Calculated properties

formula, theory, remark, hole barrier from the first layer into the second [eV]
Al0.375Ga0.625N/In0.125Al0.875N on GaN(10−10), HSE06 + spin-orbit coupling, this method failed a lab check: barrier for holes, 0.168
interface of AlGaN (56.25% Al) with GaN on a (0001) Al0.5625Ga0.4375N substrate, HSE06 + spin-orbit coupling, this method failed a lab check: barrier for holes, -0.509